Calculated properties

amorphous SiO2 film surface with an areal OH density of 4.1/nm², reaction O-[C4H12NSi]* + Mo(NtBu)2(NMe2)2 → O-Mo(NtBu)2(NMe2)* + [C4H12NSi]NMe2 (Mo(NtBu)2(NMe2)2 = bis(tert-butylimido)bis(dimethylamido)molybdenum) at a full inhibitor layer of bis(dimethylamino)dimethylsilane (bound by SiMe2(NMe2)2 + H* → SiC4H12N* + C2H7N; 2.1 per nm²), less one molecule per cell,, 1.45 nm² surface unit cell, gas-phase pressure of 10 Pa; transition-state theory on HSE06-D3(BJ)//r2SCAN+rVV10 (remark: not checked against measurements; one patch of a glass that a learned potential made; the reference layer relaxed to a lower form; the slab has a lower form; with estimated vibrations); log10 of the site-normalized net reaction rate in s⁻¹ at 150 °C, with competing channels neglected -18.4; log10 of the site-normalized net reaction rate in s⁻¹ at 250 °C, with competing channels neglected -16.4; log10 of the site-normalized net reaction rate in s⁻¹ at 350 °C, with competing channels neglected -15.1
clean molybdenum (110) surface, reaction MoCl5 → MoCl4* + Cl* at a full inhibitor layer of butyl(dimethylamino)dimethylsilane (bound by SiMe2(nBu)(NMe2) → SiC8H20N* + ½ H2; 2.0 per nm²), less one molecule per cell,, 1.54 nm² surface unit cell, gas-phase pressure of 10 Pa; transition-state theory on rev-vdW-DF2//r2SCAN+rVV10 (remark: not checked against measurements; from a constrained structure, not a true saddle; its electronic state is in doubt; other bonds change too; with estimated vibrations); log10 of the site-normalized net reaction rate in s⁻¹ at 250 °C, with competing channels neglected 4.1; log10 of the site-normalized net reaction rate in s⁻¹ at 400 °C, with competing channels neglected 4.1; log10 of the site-normalized net reaction rate in s⁻¹ at 550 °C, with competing channels neglected 4.0
amorphous Al2O3 film surface with an areal OH density of 7.2/nm², reaction [C2H5O]* + MoCl5 → Cl* + [C2H5O]MoCl4 at a full inhibitor layer of ethanol (bound by EtOH + OH* → C2H5O* + H2O; 5.4 per nm²), 1.11 nm² surface unit cell, gas-phase pressure of 10 Pa; transition-state theory on HSE06-D3(BJ)//r2SCAN+rVV10 (remark: not checked against measurements; from a constrained structure, not a true saddle; in the adsorbed product the ligand only bridges to the surface; one patch of a glass that a learned potential made; the slab has a lower form; with estimated vibrations); log10 of the site-normalized net reaction rate in s⁻¹ at 250 °C, with competing channels neglected 2.7; log10 of the site-normalized net reaction rate in s⁻¹ at 400 °C, with competing channels neglected 1.6; log10 of the site-normalized net reaction rate in s⁻¹ at 550 °C, with competing channels neglected 0.9
bare Ru(0001), reaction Hacac → acac* + H* (by O-H scission; Hacac = acetylacetone (enol)), 1.01 nm² cell, gas at 10 Pa; transition-state theory on r2SCAN+rVV10 (remark: this method missed its lab check on sticking probabilities; assumes that the H is carried off; with estimated vibrations); log10 of the site-normalized net reaction rate in s⁻¹ at 150 °C, with competing channels neglected 1.5; log10 of the site-normalized net reaction rate in s⁻¹ at 250 °C, with competing channels neglected 3.6; log10 of the site-normalized net reaction rate in s⁻¹ at 350 °C, with competing channels neglected 4.3; log10 of the site-normalized net reaction rate in s⁻¹ at 450 °C, with competing channels neglected 4.3
amorphous TiO2 film surface with an areal OH density of 4.1/nm², reaction O-H* + Hf(NMe2)4 → O-Hf(NMe2)3* + HNMe2 (Hf(NMe2)4 = tetrakis(dimethylamido)hafnium) at a full inhibitor layer of acetylacetone (enol) (bound by Hacac + OH* → C5H7O2* + H2O; 2.0 per nm²), less one molecule per cell,, 1.46 nm² surface unit cell, gas-phase pressure of 10 Pa; transition-state theory on optB88-vdW//r2SCAN+rVV10 (remark: not checked against measurements; one patch of a glass that a learned potential made; with estimated vibrations); log10 of the site-normalized net reaction rate in s⁻¹ at 150 °C, with competing channels neglected 4.1; log10 of the site-normalized net reaction rate in s⁻¹ at 250 °C, with competing channels neglected 4.1; log10 of the site-normalized net reaction rate in s⁻¹ at 350 °C, with competing channels neglected 3.5
β-Si3N4(0001) with 6.0 OH and 6.0 NH per nm², reaction O-H* + Hf(NMe2)4 → O-Hf(NMe2)3* + HNMe2 (Hf(NMe2)4 = tetrakis(dimethylamido)hafnium), 1.50 nm² cell, gas at 10 Pa; transition-state theory on rev-vdW-DF2//r2SCAN+rVV10 (remark: this method missed its lab check on sticking probabilities; a lower path may exist; the slab has a lower form); log10 of the site-normalized net reaction rate in s⁻¹ at 150 °C, with competing channels neglected 4.1; log10 of the site-normalized net reaction rate in s⁻¹ at 250 °C, with competing channels neglected 4.1; log10 of the site-normalized net reaction rate in s⁻¹ at 350 °C, with competing channels neglected 3.7; log10 of the site-normalized net reaction rate in s⁻¹ at 450 °C, with competing channels neglected 3.1
clean TiN(100), reaction [C2H5O]* + Ru(PhEt)(Et-chd) → [C2H5O]Ru(PhEt)* + Et-chd (Ru(PhEt)(Et-chd) = (1-ethyl-1,4-cyclohexadiene)(ethylbenzene)ruthenium) at a full inhibitor layer of ethanol (bound by EtOH → C2H5O* + ½ H2; 6.7 per nm²), less one molecule per cell,, 1.78 nm² surface unit cell, gas-phase pressure of 10 Pa; transition-state theory on optB88-vdW//r2SCAN+rVV10 (remark: not checked against measurements; from a constrained structure, not a true saddle; its electronic state is in doubt; the final products' energy is unknown; with estimated vibrations); log10 of the site-normalized net reaction rate in s⁻¹ at 150 °C, with competing channels neglected -39.2; log10 of the site-normalized net reaction rate in s⁻¹ at 250 °C, with competing channels neglected -32.0; log10 of the site-normalized net reaction rate in s⁻¹ at 350 °C, with competing channels neglected -27.1
amorphous HfO2 film surface with an areal OH density of 6.7/nm², reaction O-H* + Hf(NMe2)4 → O-Hf(NMe2)3* + HNMe2 (Hf(NMe2)4 = tetrakis(dimethylamido)hafnium) at a full inhibitor layer of chlorotrimethylsilane (bound by SiMe3Cl + H* → SiC3H9* + HCl; 2.5 per nm²), less one molecule per cell,, 1.19 nm² surface unit cell, gas-phase pressure of 10 Pa; transition-state theory on HSE06-D3(BJ)//r2SCAN+rVV10 (remark: not checked against measurements; from a constrained structure, not a true saddle; one patch of a glass that a learned potential made; with estimated vibrations); log10 of the site-normalized net reaction rate in s⁻¹ at 150 °C, with competing channels neglected 4.1; log10 of the site-normalized net reaction rate in s⁻¹ at 250 °C, with competing channels neglected 4.1; log10 of the site-normalized net reaction rate in s⁻¹ at 350 °C, with competing channels neglected 3.7
(0001)-oriented 4H-SiC whose topmost Si atoms each carry one OH, reaction O-H* + MoO2Cl2 → O-MoO2Cl* + HCl, 0.98 nm² surface unit cell, gas-phase pressure of 10 Pa; transition-state theory on rev-vdW-DF2//r2SCAN+rVV10 (remark: this method missed its lab check on sticking probabilities; a higher saddle may lie on the way; a lower path may exist; on the hexagonally stacked one of this polytype's two terraces); log10 of the site-normalized net reaction rate in s⁻¹ at 150 °C, with competing channels neglected -6.4; log10 of the site-normalized net reaction rate in s⁻¹ at 250 °C, with competing channels neglected -5.6; log10 of the site-normalized net reaction rate in s⁻¹ at 350 °C, with competing channels neglected -5.0; log10 of the site-normalized net reaction rate in s⁻¹ at 450 °C, with competing channels neglected -4.6
clean copper (111) surface, reaction Ta(NMe2)5 → Ta(NMe2)4* + NMe2* (Ta(NMe2)5 = pentakis(dimethylamido)tantalum) at a full inhibitor layer of acetylacetone (enol) (bound by Hacac → C5H7O2* + ½ H2; 2.7 per nm²), 1.48 nm² surface unit cell, gas-phase pressure of 10 Pa; transition-state theory on r2SCAN+rVV10 (remark: not checked against measurements; a product has no bond to the surface, and might desorb; an unconfirmed saddle; the inhibitors move aside, over an unknown barrier; the product can fall back, so it assumes a further step that takes 1 s; with estimated vibrations); log10 of the site-normalized net reaction rate in s⁻¹ at 150 °C, with competing channels neglected -26.4; log10 of the site-normalized net reaction rate in s⁻¹ at 250 °C, with competing channels neglected -24.2; log10 of the site-normalized net reaction rate in s⁻¹ at 350 °C, with competing channels neglected -22.7
amorphous MoO3 with an OH density of 4.1 nm⁻², as a model of native Mo oxide, reaction aniline → NHPh* + H* (by N-H scission), 1.46 nm² surface unit cell, gas-phase pressure of 10 Pa; transition-state theory on optB88-vdW//r2SCAN+rVV10 (remark: r2SCAN+rVV10 missed its lab check on sticking probabilities; a spin crossing wasn't calculated; an electron probably moves on adsorption; its electronic state is in doubt; one patch of a glass that a learned potential made; the adsorbed molecule is an ion; the path was followed in a higher electronic state; the product can fall back, so it assumes a further step that takes 1 s; with estimated vibrations); log10 of the site-normalized net reaction rate in s⁻¹ at 150 °C, with competing channels neglected -8.3; log10 of the site-normalized net reaction rate in s⁻¹ at 250 °C, with competing channels neglected -9.1; log10 of the site-normalized net reaction rate in s⁻¹ at 350 °C, with competing channels neglected -9.9; log10 of the site-normalized net reaction rate in s⁻¹ at 450 °C, with competing channels neglected -10.4
bare W(110), reaction SiH(NMe2)3 → SiH(NMe2)2* + NMe2* (SiH(NMe2)3 = tris(dimethylamino)silane) at a full inhibitor layer of (dimethylamino)trimethylsilane (bound by SiMe3(NMe2) → SiC5H14N* + ½ H2; 2.0 per nm²), 1.48 nm² cell, gas at 10 Pa; transition-state theory on optB88-vdW//r2SCAN+rVV10 (remark: not checked against measurements; an unconfirmed saddle; other bonds change too; the inhibitors move aside, over an unknown barrier; the product can fall back, so it assumes a further step that takes 1 s; with estimated vibrations); log10 of the site-normalized net reaction rate in s⁻¹ at 150 °C, with competing channels neglected -25.5; log10 of the site-normalized net reaction rate in s⁻¹ at 250 °C, with competing channels neglected -23.9; log10 of the site-normalized net reaction rate in s⁻¹ at 350 °C, with competing channels neglected -22.8
Cu2O(100) with 5.6 bridging OH/nm² (model of native copper oxide), reaction O-[C3H9Si]* + MoCl5 → O-MoCl4* + [C3H9Si]Cl at a full inhibitor layer of (dimethylamino)trimethylsilane (bound by SiMe3(NMe2) + H* → SiC3H9* + C2H7N; 2.8 per nm²), 1.43 nm² surface unit cell, gas-phase pressure of 10 Pa; transition-state theory on HSE06-D3(BJ)//r2SCAN+rVV10 (remark: not checked against measurements; an unconfirmed saddle; its electronic state is in doubt; the adsorbed precursor is ionized, so this holds only at about one per cell; with estimated vibrations); log10 of the site-normalized net reaction rate in s⁻¹ at 250 °C, with competing channels neglected -18.6; log10 of the site-normalized net reaction rate in s⁻¹ at 400 °C, with competing channels neglected -14.4; log10 of the site-normalized net reaction rate in s⁻¹ at 550 °C, with competing channels neglected -11.7
clean platinum (111) surface, reaction MoCl5 → MoCl4* + Cl* at a full inhibitor layer of 3-hexyne (bound by hexyne → C6H9* + ½ H2; 3.0 per nm²), 1.67 nm² surface unit cell, gas-phase pressure of 10 Pa; transition-state theory on r2SCAN+rVV10 (remark: not checked against measurements; a surface atom is drawn up, over an unknown barrier; an unconfirmed saddle; each molecule is taken to wait as the bound ion; the adsorbed precursor is ionized, so this holds only at about one per cell; the product can fall back, so it assumes a further step that takes 1 s; with estimated vibrations); log10 of the site-normalized net reaction rate in s⁻¹ at 250 °C, with competing channels neglected -20.7; log10 of the site-normalized net reaction rate in s⁻¹ at 400 °C, with competing channels neglected -17.4; log10 of the site-normalized net reaction rate in s⁻¹ at 550 °C, with competing channels neglected -16.6
hydroxylated monoclinic ZrO2(-111), with 4.5 bridging OH per nm², reaction [C5H13O2Si]* + Ru(tmm)(CO)3 → [C5H13O2Si]Ru(tmm)(CO)2* + CO (Ru(tmm)(CO)3 = tricarbonyl(trimethylenemethane)ruthenium) at a full inhibitor layer of trimethoxy(propyl)silane (bound by Si(nPr)(OMe)3 + H* → SiC5H13O2* + CH4O; 2.3 per nm²), 1.33 nm² cell, gas at 10 Pa; transition-state theory on ωB97M-V//r2SCAN+rVV10 (remark: not checked against measurements; from a constrained structure, not a true saddle; the final products' energy is unknown; with estimated vibrations); log10 of the site-normalized net reaction rate in s⁻¹ at 150 °C, with competing channels neglected -46.1; log10 of the site-normalized net reaction rate in s⁻¹ at 250 °C, with competing channels neglected -37.3; log10 of the site-normalized net reaction rate in s⁻¹ at 350 °C, with competing channels neglected -31.4
AlN(0001) with θ(NH2) = 0.75 and θ(NH3) = 0.25 per top-layer Al atom, reaction N-H* + Ru(dmbd)(CO)3 → N-Ru(CO)3(dmbd·H)* (Ru(dmbd)(CO)3 = tricarbonyl(2,3-dimethylbutadiene)ruthenium), 1.00 nm² surface unit cell, gas-phase pressure of 10 Pa; transition-state theory on optB88-vdW//r2SCAN+rVV10 (remark: r2SCAN+rVV10 missed its lab check on sticking probabilities; includes a surface proton's move; the polar slab has an unscreened field; the product can fall back, so it assumes a further step that takes 1 s; with estimated vibrations); log10 of the site-normalized net reaction rate in s⁻¹ at 150 °C, with competing channels neglected -32.1; log10 of the site-normalized net reaction rate in s⁻¹ at 250 °C, with competing channels neglected -28.5; log10 of the site-normalized net reaction rate in s⁻¹ at 350 °C, with competing channels neglected -25.9; log10 of the site-normalized net reaction rate in s⁻¹ at 450 °C, with competing channels neglected -24.1
H/Si(110) (1 H on each first-layer Si), reaction Si-H* + SiMe3(NMe2) → Si-SiMe3* + HNMe2 (SiMe3(NMe2) = (dimethylamino)trimethylsilane), 1.25 nm² surface unit cell, gas-phase pressure of 10 Pa; transition-state theory on optB88-vdW//r2SCAN+rVV10 (remark: r2SCAN+rVV10 missed its lab check on sticking probabilities; a higher saddle may lie on the way; the saddle covers only part of the step); log10 of the site-normalized net reaction rate in s⁻¹ at 150 °C, with competing channels neglected -17.9; log10 of the site-normalized net reaction rate in s⁻¹ at 250 °C, with competing channels neglected -15.0; log10 of the site-normalized net reaction rate in s⁻¹ at 350 °C, with competing channels neglected -13.0; log10 of the site-normalized net reaction rate in s⁻¹ at 450 °C, with competing channels neglected -11.5
clean cobalt (0001) surface, reaction CoCp2 → C10H9Co* + H* (by C-H scission; CoCp2 = bis(cyclopentadienyl)cobalt) at a full inhibitor layer of (dimethylamino)trimethylsilane (bound by SiMe3(NMe2) → SiC5H14N* + ½ H2; 2.0 per nm²), 1.47 nm² surface unit cell, gas-phase pressure of 10 Pa; transition-state theory on r2SCAN+rVV10 (remark: not checked against measurements; assumes that the H is carried off; its electronic state is in doubt; the inhibitors move aside, over an unknown barrier; with estimated vibrations); log10 of the site-normalized net reaction rate in s⁻¹ at 150 °C, with competing channels neglected -0.3; log10 of the site-normalized net reaction rate in s⁻¹ at 250 °C, with competing channels neglected -0.5; log10 of the site-normalized net reaction rate in s⁻¹ at 350 °C, with competing channels neglected -0.6
wurtzite CoO(0001) with 5.7 bridging OH per nm² (a model of native cobalt oxide), reaction O-H* + Ru(dmbd)(CO)3 → O-Ru(CO)3(dmbd·H)* (Ru(dmbd)(CO)3 = tricarbonyl(2,3-dimethylbutadiene)ruthenium), 1.40 nm² surface unit cell, gas-phase pressure of 10 Pa; transition-state theory on r2SCAN+rVV10 (remark: this method missed its lab check on sticking probabilities; a lower path may exist; the product can fall back, so it assumes a further step that takes 1 s; with estimated vibrations); log10 of the site-normalized net reaction rate in s⁻¹ at 150 °C, with competing channels neglected -12.7; log10 of the site-normalized net reaction rate in s⁻¹ at 250 °C, with competing channels neglected -10.7; log10 of the site-normalized net reaction rate in s⁻¹ at 350 °C, with competing channels neglected -9.5; log10 of the site-normalized net reaction rate in s⁻¹ at 450 °C, with competing channels neglected -9.9